DFT results

Q: What does DFT (PBEsol) give for Hf$_2$Al (space group P-62m)?
A: The density of states within about 0.2 eV of the Fermi level is 0.661 states/eV per atom, the shear modulus (Hill average) is 69.86 GPa, the Young's modulus (Hill average) is 173.7 GPa, the elastic constant C11 is 186.6 GPa, the elastic constant C12 is 57.13 GPa and the elastic constant C13 is 82.19 GPa.